Simulation summary

Formula & Symmetry & Functional & Calculated direct gap E$_g$,dir [eV] \\
\hline
ordered Ga$_{0.5}$Al$_{0.5}$N & P4/mmm, tetragonal & PBEsol & 2.212 \\